Simulation summary

Task: estimate the r²SCAN+rVV10 result for monoclinic Sn2BiAgSe4 (P2/m).
Answer: reflectance at 450 nm 54 %, reflectance at 550 nm 57 %, reflectance at 633 nm 60 % and reflectance at 650 nm 61 %

Q: What does r2SCAN give for hexagonal ordered Hf0.5Zr0.5Zn3 (P-6m2)?
A: The reflectance at 450 nm is 49 %, the reflectance at 550 nm is 53 %, the reflectance at 633 nm is 53 % and the reflectance at 650 nm is 54 %.

Q: What does r2SCAN give for orthorhombic Ir2La3Si2 (Cmcm)?
A: The reflectance at 450 nm is 46 %, the reflectance at 550 nm is 45 %, the reflectance at 633 nm is 46 % and the reflectance at 650 nm is 46 %.

Task: estimate the r2SCAN result for SrPd2SnP (P4/nmm).
Answer: reflectance at 450 nm 21 %, reflectance at 550 nm 62 %, reflectance at 633 nm 63 % and reflectance at 650 nm 64 %